DFT results

Formula; Space group; Method; Conduction-band effective mass [m_0]
CsBeCrS₃; No. 63; r2SCAN; 1.00
Na2Sc2ZrSe6; C2/m; r2SCAN+rVV10; 0.68
Cu₂MnSnTe₄; No. 121; r2SCAN+rVV10; 0.22
TlBaFe₂Br₈; No. 1; r2SCAN+U+rVV10; 29.00
CaMoO4; C2/m; r2SCAN; 2.50
C₂H₆AlF₄N₅; No. 43; r2SCAN+rVV10; 9.10
Rb3RuO3; Cmcm; r2SCAN; 22.00
Rb₂SbCl₃F₂; No. 2; r2SCAN+rVV10; 1.20
K₂Zr(OH)₆; No. 148; r2SCAN; 4.50
Zn2SeS; R3m; r2SCAN; 0.17
Tl2MnF5·H2O; Cmcm; r2SCAN+U+rVV10; 3.90
BaZrH₂Cl₈; No. 2; r2SCAN+rVV10; 2.40